Relaxed structures from a DFT study of these cases:
- Al on Ga's site with added H near the interface of amorphous SiO2 on β-Ga2O3(-201)
- Al on Ga's site near the interface of amorphous SiO2 on β-Ga2O3(-201)

They can include metastable forms and reference structures, such as a clean host or a free molecule. Learned potentials proposed many of the starting structures, and made any amorphous part.

A periodic cell (AlGa59HO156Si33, charge +3), relaxed in r2SCAN:
250
Lattice="10.5862 0 0 0.3246 10.5813 0 0 0 27.0751" pbc="T T T"
Ga 8.011 0.593 0.335
Ga 4.11 6.802 0.274
Ga 10.285 2.89 0.596
Ga 1.776 4.759 0.664
O 9.787 1.116 0.832
O 3.521 5.16 0.889
O 5.829 7.157 0.88
O 8.073 9.395 0.875
O 8.998 6.55 1.056
O 2.072 0.345 1.202
O 1.424 3.046 1.156
Ga 6.392 8.829 1.199
O 10.785 8.885 1.251
O 6.974 1.64 1.398
O 3.046 7.987 1.352
O 4.131 2.388 1.46
O 6.32 4.491 1.457
O 5.16 10.101 1.481
O 9.112 3.851 1.584
O 0.865 5.95 1.713
Ga 0.161 0.081 2.247
Ga 4.581 4.09 2.203
Ga 9.05 8.443 2.233
Ga 5.337 1.214 2.276
Ga 7.467 3.241 2.269
Ga 6.604 6.119 2.322
Ga 3.527 9.608 2.338
Ga 2.492 2.092 2.387
Ga 1.494 7.547 2.393
Ga 9.723 5.451 2.516
O 7.207 8 2.945
O 9.537 10.044 3.25
O 0.808 1.504 3.325
O 1.722 9.308 3.308
O 3.504 0.731 3.421
O 5.807 2.885 3.433
O 3.016 3.655 3.432
O 5.113 5.68 3.41
O 10.067 7.284 3.406
O 7.989 5.326 3.451
O 6.355 0.148 3.63
O 8.531 2.304 3.678
O 4.5 8.562 3.661
O 10.709 4.407 3.799
O 2.314 6.558 3.811
Ga 8.046 0.61 4.109
Ga 6.173 9.073 4.138
Ga 10.248 2.678 4.161
Ga 1.866 4.82 4.191
Ga 4.051 6.883 4.224
Ga 3.421 0.939 5.241
Ga 5.616 3.085 5.22
Ga 9.992 7.289 5.245
Ga 1.576 9.406 5.178
Ga 7.823 5.181 5.267
O 5.083 1.431 5.874
O 7.288 3.546 5.914
O 1.049 7.782 5.899
O 3.223 9.861 5.868
O 0.09 0.013 6.009
O 7.907 0.696 6.025
O 9.458 5.679 5.984
O 6.634 6.375 6.036
O 8.783 8.479 5.987
O 6.019 9.181 6
O 2.276 2.13 6.063
O 10.111 2.794 6.066
O 4.479 4.25 6.089
O 1.721 4.92 6.093
O 3.891 7.042 6.1
Ga 7.192 7.954 6.902
Ga 6.116 0.364 7.028
Ga 0.724 1.542 7.044
Ga 8.342 2.416 7.045
Ga 9.44 10.03 6.976
Ga 2.923 3.656 7.061
Ga 10.562 4.514 7.055
Ga 5.084 5.785 7.067
Ga 2.139 6.663 7.057
Ga 4.249 8.806 7.078
O 7.643 9.636 7.995
O 9.515 1.188 8.095
O 1.145 3.298 8.126
O 3.341 5.432 8.127
O 0.603 6.035 8.148
O 5.512 7.569 8.07
O 2.731 8.196 8.145
O 4.927 10.331 8.139
O 6.793 1.817 8.185
O 9.007 3.922 8.17
O 1.71 0.494 8.328
O 10.408 8.951 8.281
O 3.916 2.616 8.361
O 6.108 4.737 8.353
O 8.233 6.844 8.406
Ga 10.065 7.252 8.811
Ga 1.529 9.398 8.831
Ga 3.399 0.934 8.903
Ga 5.607 3.046 8.883
Ga 7.805 5.026 8.914
H 7.739 7.359 9.171
Ga 7.518 9.823 9.788
Ga 9.354 1.376 9.947
Ga 5.308 7.721 9.9
Ga 1.02 3.412 9.973
Ga 3.203 5.549 9.962
O 7.148 8.005 10.286
O 9.17 10.257 10.448
O 0.439 1.786 10.587
O 2.675 3.91 10.603
O 4.883 6.055 10.56
O 3.205 1.13 10.746
O 9.811 7.276 10.673
O 1.321 9.419 10.693
O 5.578 3.248 10.764
O 7.676 5.288 10.784
O 2.079 6.79 10.768
O 4.284 8.931 10.755
O 10.427 4.577 10.876
O 8.207 2.478 10.964
O 6.206 0.117 11.074
Al 8.157 7.019 11.531
Ga 10.226 9.187 11.644
Ga 0.559 6.164 11.671
Ga 2.705 8.398 11.685
Ga 8.88 4.016 11.841
Ga 5.81 4.902 11.758
Ga 1.468 0.733 11.88
Ga 6.539 1.999 11.935
Ga 3.603 2.837 11.943
Ga 4.593 10.536 11.953
O 6.535 6.715 12.545
O 8.556 8.577 12.479
O 10.396 0.155 12.677
O 4.846 1.631 12.701
Ga 7.312 9.857 12.693
O 2.919 10.014 12.687
O 4.269 4.47 12.804
O 9.005 5.846 12.835
O 0.577 7.85 12.831
O 1.998 2.313 12.894
O 1.46 5.152 12.995
O 3.593 7.311 13.048
O 6.933 3.759 13.133
O 7.553 0.914 13.223
O 9.727 3.024 13.294
O 5.654 9.511 13.314
Ga 9.29 1.26 13.566
Ga 3.124 5.65 13.609
Ga 0.886 3.524 13.7
Ga 5.033 7.978 13.942
O 6.896 6.954 13.958
Si 8.44 6.265 14.314
Si 0.363 7.898 14.46
Si 6.929 3.812 14.815
O 9.453 7.354 14.935
O 0.739 9.376 14.96
O 1.392 6.838 15.077
O 7.994 5.007 15.201
O 7.5 2.441 15.448
O 0.694 4.146 15.407
O 9.315 0.596 15.478
O 5.468 4.093 15.468
O 4.693 7.29 15.528
O 3.071 5.217 15.587
Si 1.405 5.467 15.954
Si 0.511 10.486 16.109
O 1.212 1.143 16.275
Si 8.064 1.28 16.411
O 3.209 2.862 16.363
Si 4.137 4.175 16.388
O 6.914 0.285 16.91
Si 4.781 8.085 16.904
O 3.851 9.428 16.887
O 6.35 8.482 17.122
Si 2.146 2.06 17.294
O 0.877 5.863 17.389
O 0.383 9.652 17.453
O 8.938 1.777 17.644
O 4.416 4.658 17.897
Si 6.749 9.759 18.04
O 4.203 7.21 18.132
O 3.111 1.164 18.201
O 8.09 4.145 18.196
O 1.289 2.99 18.299
Si 3.788 10.195 18.338
O 9.12 6.428 18.748
O 6.446 6.12 18.786
Si 10.738 6.274 18.795
O 5.353 10.117 18.837
Si 8.475 2.731 18.871
Si 4.844 5.924 18.872
Si 0.924 9.269 18.957
O 7.975 9.45 19.036
Si 7.871 5.461 19.13
O 2.499 9.589 19.131
O 0.754 7.694 19.219
O 7.121 2.128 19.516
Si 0.652 3.461 19.743
O 0.552 5.077 19.786
O 9.748 2.825 19.85
O 10.475 10.115 19.872
Si 8.942 9.746 20.321
O 4.298 5.847 20.376
O 7.837 4.963 20.658
Si 6.89 1.544 21.03
O 1.495 3.028 21.022
O 7.964 0.36 21.156
O 5.378 1.001 21.174
O 9.103 8.483 21.314
O 3.268 10.328 21.717
O 7.317 2.711 22.05
Si 4.372 5.57 22
Si 7.267 4.328 22.051
Si 4.121 0.819 22.18
O 5.705 4.686 22.227
O 3.504 2.276 22.414
Si 2.308 3.336 22.394
O 2.999 4.796 22.387
O 0.887 8.783 22.529
Si 9.834 8.61 22.77
Si 2.15 9.786 22.829
O 4.515 6.881 22.944
O 8.253 4.887 23.188
O 1.162 0.571 23.354
O 9.257 9.957 23.479
O 4.711 0.347 23.605
O 9.355 7.297 23.585
O 1.332 3.124 23.696
O 3.081 9.185 24.002
Si 8.269 6.202 24.131
O 6.745 6.67 24.233
Si 0.83 1.743 24.387
Si 5.213 7.136 24.422
Si 4.415 9.877 24.648
O 9.835 1.6 24.706
Si 8.951 0.214 24.857
O 5.459 8.691 24.87
O 7.624 0.664 25.635
O 8.699 5.789 25.62
O 4.277 6.513 25.572
O 1.546 1.49 25.846
O 9.924 9.703 25.898
O 3.713 0.03 26.049
O 0.252 7.226 26.301
O 1.811 9.399 26.309
Si 2.22 0.226 26.626
O 10.725 4.633 26.699
Si 9.795 6.043 26.746
Si 0.383 8.785 26.663

A periodic cell (AlGa59HO156Si33, charge +1), relaxed in r2SCAN:
250
Lattice="10.5862 0 0 0.3246 10.5813 0 0 0 27.0751" pbc="T T T"
Ga 4.098 6.833 0.286
Ga 8 0.596 0.358
Ga 10.269 2.888 0.631
Ga 1.764 4.761 0.679
O 9.787 1.105 0.834
O 3.516 5.165 0.843
O 5.823 7.17 0.888
O 8.056 9.396 0.883
O 8.974 6.534 1.044
O 1.428 3.029 1.123
O 2.076 0.329 1.211
Ga 6.381 8.836 1.283
O 10.766 8.883 1.257
O 6.951 1.641 1.405
O 3.035 7.996 1.374
O 4.122 2.382 1.473
O 6.303 4.478 1.458
O 5.143 10.109 1.515
O 9.082 3.852 1.581
O 0.842 5.965 1.699
Ga 4.563 4.091 2.21
Ga 0.153 0.076 2.271
Ga 5.325 1.214 2.324
Ga 7.449 3.235 2.301
Ga 6.588 6.108 2.322
Ga 9.038 8.454 2.258
Ga 2.48 2.092 2.399
Ga 1.483 7.543 2.42
Ga 3.522 9.609 2.395
Ga 9.7 5.454 2.528
O 7.2 7.997 2.961
O 0.794 1.516 3.317
O 1.706 9.31 3.324
O 9.528 10.046 3.262
O 2.987 3.672 3.405
O 7.963 5.312 3.45
O 5.087 5.679 3.389
O 10.043 7.28 3.412
O 3.49 0.739 3.451
O 5.79 2.876 3.453
O 6.366 0.114 3.635
O 8.533 2.276 3.667
O 4.521 8.541 3.669
O 10.707 4.386 3.762
O 2.315 6.538 3.798
Ga 8.04 0.598 4.167
Ga 10.235 2.674 4.199
Ga 1.847 4.813 4.225
Ga 6.182 9.055 4.214
Ga 4.045 6.87 4.253
Ga 1.54 9.416 5.214
Ga 3.405 0.934 5.29
Ga 5.599 3.07 5.257
Ga 7.788 5.193 5.283
Ga 9.951 7.304 5.272
O 3.211 9.837 5.848
O 5.087 1.402 5.872
O 7.285 3.536 5.884
O 9.447 5.662 5.941
O 1.033 7.766 5.867
O 0.055 0.025 6.024
O 6.598 6.389 6.026
O 8.744 8.496 5.995
O 6.014 9.161 6.049
O 7.89 0.696 6.056
O 2.251 2.132 6.081
O 10.094 2.798 6.08
O 4.446 4.245 6.082
O 1.684 4.907 6.098
O 3.863 7.025 6.105
Ga 7.193 7.928 7
Ga 9.403 10.034 7.043
Ga 6.094 0.358 7.101
Ga 0.698 1.547 7.096
Ga 8.309 2.434 7.083
Ga 2.899 3.654 7.108
Ga 10.525 4.52 7.091
Ga 5.059 5.773 7.093
Ga 2.095 6.656 7.073
Ga 4.228 8.797 7.098
O 9.498 1.208 8.114
O 3.281 5.406 8.113
O 0.548 6.053 8.136
O 5.465 7.548 8.082
O 2.697 8.184 8.125
O 7.611 9.648 8.068
O 4.869 10.335 8.114
O 6.771 1.855 8.178
O 1.109 3.3 8.161
O 8.969 3.942 8.171
O 1.709 0.474 8.329
O 6.108 4.716 8.331
O 10.409 8.927 8.259
O 3.918 2.602 8.373
O 8.193 6.863 8.395
Ga 9.983 7.25 8.842
Ga 7.79 5.09 8.927
Ga 1.514 9.382 8.857
Ga 3.389 0.931 8.965
Ga 5.593 3.055 8.963
H 7.54 7.524 9.417
Ga 5.203 7.663 9.919
Ga 7.446 9.869 9.909
Ga 9.328 1.367 9.985
Ga 0.958 3.404 10.036
Ga 3.101 5.519 9.962
O 7.084 7.977 10.266
O 9.161 10.24 10.388
O 4.8 5.971 10.453
O 0.425 1.752 10.588
O 2.631 3.877 10.616
O 1.997 6.771 10.745
O 9.756 7.25 10.691
O 4.206 8.922 10.694
O 1.295 9.405 10.695
O 5.989 0.32 10.834
O 3.176 1.14 10.785
O 5.574 3.253 10.821
O 7.687 5.259 10.794
O 10.354 4.535 10.96
O 8.214 2.374 11.123
Ga 10.187 9.172 11.61
Ga 0.477 6.163 11.691
Al 8.025 6.968 11.655
Ga 2.677 8.376 11.729
Ga 5.751 4.951 11.785
Ga 1.479 0.714 11.897
Ga 6.489 1.838 11.931
Ga 3.598 2.809 11.985
Ga 8.757 4.034 11.96
Ga 4.655 10.478 11.97
O 8.547 8.605 12.356
O 6.393 6.568 12.522
O 10.377 0.14 12.658
O 2.927 10.009 12.678
O 4.823 1.6 12.77
O 4.227 4.441 12.834
O 0.656 7.866 12.821
O 1.967 2.307 12.918
O 8.95 5.983 12.946
O 1.426 5.162 13.002
O 3.641 7.285 12.974
O 7.005 3.741 13.147
O 5.669 9.384 13.182
O 7.505 0.713 13.341
Ga 9.227 1.263 13.448
O 9.703 3.026 13.357
Ga 7.448 9.49 13.501
Ga 3.102 5.686 13.587
Ga 0.865 3.536 13.707
Ga 5.371 7.637 13.681
Si 8.425 6.598 14.431
Si 0.562 7.895 14.456
O 7.386 7.862 14.518
Si 6.988 3.91 14.804
O 0.879 9.4 14.932
O 1.666 6.87 15.04
O 9.778 7.263 15.058
O 7.806 5.279 15.171
O 0.742 4.19 15.419
O 4.835 7.223 15.366
O 9.334 0.557 15.465
O 7.652 2.568 15.469
O 5.506 4.006 15.472
O 3.143 5.167 15.62
Si 1.503 5.498 15.928
Si 0.54 10.487 16.063
O 1.198 1.174 16.255
Si 8.105 1.306 16.355
O 3.258 2.809 16.39
Si 4.189 4.12 16.384
Si 4.862 8.034 16.723
O 6.922 0.31 16.815
O 3.924 9.387 16.784
O 6.394 8.472 17.104
Si 2.153 2.037 17.281
O 0.946 5.938 17.347
O 0.437 9.64 17.412
O 8.929 1.729 17.659
O 4.478 4.594 17.907
O 4.246 7.161 17.961
Si 6.777 9.78 17.961
O 8.076 4.134 18.143
O 3.057 1.079 18.186
Si 3.827 10.126 18.24
O 1.312 2.973 18.304
Si 10.75 6.285 18.726
O 9.129 6.421 18.658
Si 8.45 2.725 18.834
Si 4.86 5.928 18.793
O 6.464 6.133 18.785
O 5.386 10.143 18.767
Si 0.978 9.246 18.903
O 8.017 9.53 18.979
Si 7.888 5.46 19.066
O 2.573 9.467 19.062
O 0.727 7.693 19.227
O 7.084 2.162 19.506
Si 0.625 3.466 19.706
O 0.537 5.08 19.72
O 9.72 2.838 19.815
O 10.555 10.122 19.83
O 4.283 5.918 20.302
Si 9.006 9.797 20.252
O 7.9 4.964 20.603
Si 6.929 1.547 21.015
O 1.401 3.066 21.037
O 8.089 0.442 21.095
O 5.473 0.883 21.232
O 9.107 8.548 21.278
O 3.302 10.284 21.694
Si 4.381 5.601 21.912
O 7.311 2.735 22.034
Si 7.291 4.354 21.985
Si 4.129 0.814 22.136
O 5.729 4.734 22.117
O 3.538 2.298 22.159
Si 2.335 3.341 22.326
O 3.025 4.801 22.318
O 0.881 8.789 22.517
Si 9.82 8.653 22.743
Si 2.159 9.779 22.799
O 4.509 6.883 22.898
O 8.257 4.919 23.139
O 1.187 0.588 23.281
O 9.274 10.004 23.474
O 9.309 7.344 23.551
O 4.563 0.498 23.66
O 1.464 3.099 23.699
O 3.062 9.191 24
Si 8.26 6.216 24.107
O 6.721 6.631 24.236
Si 0.918 1.724 24.375
Si 5.211 7.175 24.366
Si 4.403 9.891 24.626
O 9.924 1.601 24.724
O 5.521 8.754 24.654
Si 8.996 0.24 24.869
O 7.677 0.718 25.642
O 8.716 5.793 25.583
O 4.268 6.661 25.561
O 1.662 1.428 25.802
O 9.928 9.693 25.889
O 4.08 10.479 26.103
O 0.236 7.22 26.299
O 1.806 9.369 26.32
Si 2.257 0.168 26.65
O 10.709 4.627 26.703
Si 9.782 6.034 26.747
Si 0.372 8.774 26.677

A periodic cell (AlGa59HO156Si33, charge +1), relaxed in r2SCAN:
250
Lattice="10.5862 0 0 0.3246 10.5813 0 0 0 27.0751" pbc="T T T"
Ga 4.1 6.837 0.302
Ga 7.997 0.596 0.374
Ga 10.267 2.891 0.64
Ga 1.762 4.765 0.691
O 9.786 1.108 0.846
O 3.515 5.168 0.856
O 5.824 7.175 0.905
O 8.054 9.397 0.901
O 1.426 3.033 1.135
O 8.973 6.535 1.056
O 2.072 0.331 1.229
Ga 6.38 8.841 1.314
O 10.765 8.886 1.271
O 6.95 1.638 1.426
O 3.039 7.999 1.392
O 4.119 2.383 1.487
O 6.3 4.478 1.468
O 5.141 10.114 1.529
O 9.08 3.854 1.593
O 0.844 5.97 1.711
Ga 4.56 4.093 2.22
Ga 0.155 0.08 2.279
Ga 5.321 1.215 2.343
Ga 7.446 3.238 2.311
Ga 6.588 6.109 2.332
Ga 9.039 8.458 2.274
Ga 2.478 2.097 2.414
Ga 1.484 7.546 2.433
Ga 3.528 9.61 2.415
Ga 9.699 5.459 2.539
O 7.203 7.999 2.981
O 0.793 1.52 3.33
O 1.711 9.313 3.336
O 9.53 10.052 3.274
O 2.986 3.678 3.419
O 5.086 5.679 3.4
O 10.044 7.285 3.425
O 3.49 0.744 3.468
O 5.787 2.876 3.466
O 7.961 5.316 3.458
O 6.36 0.106 3.657
O 8.527 2.284 3.68
O 4.532 8.546 3.692
O 10.713 4.388 3.763
O 2.316 6.546 3.817
Ga 8.035 0.603 4.169
Ga 10.23 2.683 4.201
Ga 1.846 4.822 4.238
Ga 4.05 6.874 4.267
Ga 6.196 9.043 4.256
Ga 1.552 9.417 5.221
Ga 3.416 0.936 5.306
Ga 5.596 3.082 5.266
Ga 7.78 5.218 5.293
Ga 9.944 7.313 5.286
O 5.091 1.415 5.897
O 7.279 3.556 5.893
O 9.458 5.654 5.926
O 1.025 7.778 5.887
O 3.216 9.845 5.871
O 0.063 0.027 6.029
O 6.591 6.41 6.033
O 8.735 8.505 6.005
O 7.89 0.708 6.06
O 2.263 2.147 6.087
O 10.093 2.808 6.085
O 4.444 4.256 6.092
O 1.679 4.92 6.114
O 3.866 7.031 6.119
O 6.021 9.162 6.089
Ga 9.396 10.033 7.028
Ga 6.101 0.359 7.117
Ga 0.704 1.563 7.074
Ga 8.306 2.452 7.072
Ga 2.9 3.671 7.115
Ga 10.514 4.544 7.114
Ga 5.061 5.79 7.1
Ga 2.089 6.663 7.085
Ga 7.208 7.918 7.092
Ga 4.251 8.797 7.118
O 9.497 1.206 8.093
O 3.281 5.416 8.126
O 5.475 7.552 8.118
O 2.704 8.19 8.119
O 7.613 9.666 8.089
O 4.867 10.352 8.133
O 6.788 1.867 8.195
O 1.104 3.316 8.167
O 8.961 3.932 8.198
O 0.541 6.079 8.163
O 1.701 0.507 8.328
O 6.097 4.732 8.34
O 8.239 6.829 8.323
O 10.393 8.962 8.292
O 3.918 2.626 8.395
Ga 9.935 7.276 8.843
Ga 1.526 9.395 8.8
Ga 7.784 5.144 8.895
Ga 3.384 0.951 8.963
Ga 5.603 3.067 8.96
Ga 9.327 1.351 9.918
Ga 7.396 9.817 9.928
Ga 0.943 3.433 10.032
Ga 3.12 5.537 9.968
Ga 5.318 7.663 9.972
O 9.106 10.263 10.45
O 4.809 5.979 10.494
O 7.04 8.093 10.517
O 0.385 1.786 10.601
O 2.614 3.899 10.634
O 1.351 9.427 10.647
O 9.747 7.333 10.728
O 4.226 8.915 10.689
O 5.966 0.363 10.825
O 3.142 1.157 10.785
O 5.623 3.261 10.827
O 7.685 5.254 10.785
O 2.006 6.787 10.752
O 10.344 4.592 10.941
O 8.297 2.292 11.268
Ga 10.274 9.198 11.488
Al 7.95 6.952 11.578
Ga 0.497 6.185 11.691
Ga 2.716 8.371 11.702
Ga 5.717 4.935 11.823
Ga 1.488 0.715 11.898
Ga 6.409 1.857 11.95
Ga 4.646 10.473 11.931
Ga 3.533 2.815 12.013
Ga 8.758 4.128 11.976
O 8.664 8.682 12.544
O 10.374 0.142 12.621
O 6.387 6.518 12.593
O 2.927 9.999 12.668
O 4.758 1.599 12.782
O 0.653 7.875 12.83
Ga 9.13 1.4 12.917
O 1.923 2.307 12.935
O 4.194 4.426 12.86
O 8.899 6.033 12.934
O 1.404 5.165 13.022
O 3.62 7.275 12.989
O 6.979 3.723 13.168
O 5.646 9.387 13.202
O 7.473 0.752 13.342
O 9.677 3.103 13.342
H 9.186 8.297 13.262
Ga 3.08 5.681 13.622
Ga 0.836 3.539 13.742
Ga 5.343 7.629 13.681
Ga 7.365 9.59 13.654
Si 8.378 6.571 14.452
Si 0.602 7.898 14.473
O 7.381 7.88 14.532
Si 6.977 3.86 14.833
O 0.906 9.396 14.939
O 9.757 7.295 14.99
O 1.663 6.846 15.069
O 7.789 5.253 15.187
O 0.722 4.19 15.45
O 4.829 7.221 15.372
O 7.655 2.54 15.498
O 5.491 3.967 15.496
O 9.259 0.384 15.588
O 3.136 5.144 15.654
Si 1.501 5.479 15.973
Si 0.49 10.445 16.097
O 1.132 1.155 16.294
Si 8.102 1.256 16.374
O 3.222 2.78 16.414
Si 4.173 4.077 16.413
Si 4.845 8.017 16.741
O 6.855 0.321 16.835
O 3.901 9.363 16.814
O 6.375 8.463 17.119
Si 2.108 2.004 17.303
O 0.932 5.941 17.379
O 0.502 9.541 17.422
O 8.891 1.709 17.694
O 4.472 4.556 17.932
O 4.23 7.121 17.961
Si 6.751 9.778 17.977
O 3.013 1.045 18.206
O 8.077 4.135 18.159
O 1.288 2.958 18.328
Si 3.806 10.1 18.273
O 9.121 6.422 18.685
Si 4.853 5.9 18.806
O 6.454 6.121 18.79
Si 10.74 6.271 18.769
O 5.364 10.123 18.797
Si 8.424 2.719 18.853
Si 0.99 9.204 18.935
O 8.002 9.529 18.983
Si 7.88 5.455 19.087
O 2.584 9.424 19.121
O 0.732 7.66 19.3
O 7.049 2.186 19.533
Si 0.6 3.441 19.732
O 0.515 5.055 19.747
O 9.692 2.822 19.842
O 10.55 10.107 19.82
Si 9 9.798 20.249
O 4.28 5.901 20.316
O 7.882 4.963 20.624
Si 6.921 1.549 21.034
O 8.092 0.452 21.085
O 1.382 3.044 21.062
O 5.472 0.872 21.261
O 9.094 8.557 21.287
O 3.296 10.284 21.715
Si 4.372 5.591 21.928
Si 7.281 4.348 22.007
O 7.307 2.729 22.062
O 5.717 4.723 22.142
Si 4.123 0.813 22.156
O 3.534 2.299 22.169
Si 2.325 3.334 22.34
O 3.01 4.797 22.326
O 0.869 8.794 22.529
Si 9.807 8.661 22.752
Si 2.15 9.779 22.816
O 4.498 6.876 22.912
O 8.251 4.919 23.155
O 1.179 0.587 23.3
O 9.263 10.012 23.485
O 9.297 7.35 23.559
O 4.547 0.505 23.685
O 1.462 3.097 23.719
O 3.051 9.189 24.018
Si 8.253 6.22 24.118
O 6.713 6.63 24.248
Si 0.914 1.723 24.395
Si 5.204 7.175 24.377
Si 4.393 9.889 24.642
O 9.92 1.602 24.746
O 5.514 8.755 24.656
Si 8.989 0.242 24.884
O 8.712 5.799 25.594
O 4.264 6.665 25.576
O 7.672 0.72 25.659
O 1.661 1.428 25.82
O 9.921 9.691 25.899
O 4.076 10.47 26.123
O 0.233 7.222 26.311
O 1.8 9.371 26.337
Si 2.254 0.168 26.668
O 10.706 4.629 26.715
Si 0.367 8.775 26.69
Si 9.779 6.036 26.757
